DD-RSH-CAM gives Sn2CaSe3 in Immm, no. 71 (shear strain of +2.25% between the [001] and [010] directions) a theoretical band gap of 0.65 eV.
HSE gives Be3MgH4F4 in C2, no. 5 a theoretical band gap of 7.27 eV.
r²SCAN predicts that AgCu3Nb6 in Amm2, no. 38 (-0.75% equibiaxial strain in (010)) has a theoretical band gap of 0.00 eV.
HSE gives AlFe2Zr2 in Immm, no. 71 (ε = +3% along [100], all other strain components zero) a theoretical band gap of 0.00 eV.
DD-r2SCANH gives CaSrBa2S4 in P2/m, no. 10 a theoretical band gap of 3.87 eV.
HSE gives Pd3Hf2Mg in P4/mmm, no. 123 a theoretical band gap of 0.00 eV.
LDA predicts that SiBr2Cl in C2/m, no. 12 (at a pressure of 2 GPa) has a theoretical band gap of 4.05 eV.
DD-RSH-CAM gives Cd2MgBeSe4 in P-42m, no. 111 a theoretical band gap of 2.95 eV.